DFT results

Crystal  Symmetry  Method  Remark  Largest atomic spin magnetic moment [μB]
Ba1 Ca1 O6 V2  P4/mmm  DFT-PBEsol  doubtful  0.333